{"compound": "a free-standing (001) film of 8 cation layers cut from polar orthorhombic (Pca21) ZrO2", "system": "polar axis c, with 2 × (O replaced by 2 F) on each face per 27 Å² cell, faces named by its polarization as cut", "method": "HSE06 on r2SCAN+rVV10 geometries", "remark": "not checked against measurements; the film left that phase as it relaxed, and what it became depends on the search; rough, as the bare film leaves this phase", "surface reaction energy for HF on the bare film, per O swapped for 2 F with H2O eliminated (negative if downhill) [eV]": -2.433}
{"compound": "isolated slab with 6 metal-atom layers built from bulk ferroelectric Pca21 Hf0.5Zr0.5O2 in the (001) orientation", "system": "polar axis c, Hf and Zr in alternate planes, at +3% biaxial strain, with 1 × (OH⁻ added on the positive face and H⁺ added on the negative face) per 28 Å² cell", "method": "one-shot HSE06 on r2SCAN+rVV10 orbitals and geometries", "remark": "not checked against measurements; includes the effect of the field from its faces' net charge; rough, as the bare film leaves this phase", "ΔE per surface charge pair added by H2O uptake, vs. the bare slab (negative if favorable) [eV]": -0.158}